Computed values

When TiGeF6 in R3 is calculated with DFT (r2SCAN), the energy of formation is -3.07 eV/atom.

When Cd1 O11 V4(010) in Cmcm is calculated with DFT (r2SCAN), the ionization energy is 8.79 eV.

When O4 Ta1 Ti1 in Pc is calculated with HSE06, on the structure from r²SCAN+U, of the electrons alone, at long wavelengths, the refractive index in HSE06 is 2.338 and the birefringence in HSE06 is 0.096.

When Hg1 O5 P1 Rb3 in Cm is calculated with DFT (r2SCAN), the bulk modulus is 13 GPa.